Simulation summary

Compound; Symmetry; Method; Volume [Å³ per atom]
La₄Th; No. 166; DFT (r2SCAN); 36